Calculated properties

Crystal & Space group & Case & Theory & Result \\
\hline
quartz (silicon(IV) oxide) & P3$_2$21, #154 & B-N pair (B$_{Si}$–N$_{O}$), charge state +1, C1 symmetry & r2SCAN & average distance between the defect B atom and 2 neighboring O atoms 1.330 Å; N–O bond length at the defect 1.344 Å; net integrated spin magnetization 1 μ_B \\
monoclinic hafnium(IV) oxide & - & B interstitial (B$_{i}$), charge state +1, C1 symmetry & HSE06 at r²SCAN's lattice & average distance between the defect B atom and 2 neighboring O atoms 1.412 Å \\